Computed values

Cu3 Mo1 Te4 in P-43m by LDA (remark: without LO-TO splitting) -> highest-frequency Γ mode without LO–TO splitting 247 cm⁻¹
Ga1 S4 V2 in I4₁/amd by PET-OMat-S (machine-learned potential) -> GH 32.36 GPa, VRH Young's modulus 86.58 GPa, VRH Poisson's ratio 0.338, isotropic aggregate VP 5.871 km s⁻¹, vt (polycrystal) 2.906 km s⁻¹, ΘD (elastic) 366.8 K
Bi2 Ca5 O1 Se1 in P4/mmm by r2SCAN -> second-order elastic constant C13 25.50 GPa, second-order elastic constant C33 96.71 GPa, second-order elastic constant C44 28.37 GPa, VRH Poisson's ratio 0.223, isotropic aggregate VP 4.386 km s⁻¹, vt (polycrystal) 2.618 km s⁻¹
ZrMo7 in P4/mmm by EAM (force field) -> compression modulus 255 GPa